Calculated properties

Crystal, Space group, Method, Remark, ΔH_mix relative to YVSe4 (I41/a) and YNbSe4 (I41/a) [meV atom⁻¹]
Y2NbVSe8, I-4, TM, doubtful: the cell and its end members may not have kept one structure, 2.736